DFT results

[DFT-PBEsol] PdAuAg2 in Pmm2, neutral Ag vacancy (next to 6 Ag, 2 Au and 4 Pd), 32-atom cell: average outward breathing displacement of the defect's nearest neighbours = -0.033 angstrom, largest displacement of a host atom = 0.072 angstrom
[DFT (LDA)] ordered Zr0.25Ti0.75N(010) slab in C2/m, 4.6 Å film (remark: doubtful: it includes the strain energy of another functional's geometry): specific surface energy = 3.28 J m⁻²